- La₃Cu in Pnma, lanthanum-site strontium (Sr_La) (15-fold site), sublattice concentration 1/24: DFT (r2SCAN) substitutional energy 0.4 eV